Calculated properties

4H-SiC, Ti replacing Si adjacent to As replacing Si, 4H polytype, charge 0, spin 1/2, on the hexagonal site of Si and the quasi-cubic site of Si, about Cs symmetry, nucleus: C with 3 Si at 1.89 to 1.91 Å and 1 As at 1.94 Å, 4.96 Å from the atom with the most spin
functional: HSE06
smallest-magnitude principal component of the carbon-13 HFC tensor: 8.01 MHz
¹³C hyperfine principal value A2 (intermediate in magnitude): 8.07 MHz
¹³C hyperfine tensor eigenvalue with the largest absolute value: 12.8 MHz
core-polarization contribution to the ¹³C isotropic hyperfine coupling constant: -1.53 MHz